Simulation summary

When a surface Hf atom (bonded to 6 O, and to Cl of the adsorbate; 1.1 Å below the adsorbate-free surface's top heavy atom) beside reacted SiMe3Cl (split into C3H9Si (on O) and Cl (on Hf)) on pristine (001) facet of m-HfO₂ (at a coverage of 0.95/nm²) is calculated with HSE06 ΔSCF on r²SCAN+rVV10 geometries (remark: its lab check passed, but had no case like this; the surface is metastable, as it has a lower form; its calibration, in a metal, may not carry over; other products may be lower; less sure for a transition metal in a compound), the Hf 4f7/2 binding energy (referenced to the vacuum level of the adsorbate-free surface, calibrated to one measured line) is 21.99 eV.